Computed values

Formula; Space group; Case; Theory; Remark; Specific surface energy [J/m2]
copper oxide Cu2O3; Fdd2, orthorhombic; (011) surface plane; r²SCAN+U+rVV10; -; 1.11
C2NTaTcW(01-11); P3m1, trigonal; -; r2SCAN; -; 3.04
intermetallic La3Cu4Sn4(114); Immm, orthorhombic; -; r2SCAN; perhaps lowered by a distortion; 0.94
CaO5Te2(100); P21/c, monoclinic; -; r2SCAN; -; 0.33
Ba2MoO4; I4/mmm; (001) surface; r²SCAN+rVV10; -; 0.68
RuSTe(101); Pbca, orthorhombic; -; r2SCAN; -; 1.03
Al6P4Se8SiZn3(001); I-42m, tetragonal; -; r2SCAN; -; 0.50
Li4Ca2MgSi2N6; C2/m; (10-1) surface; r2SCAN; -; 1.16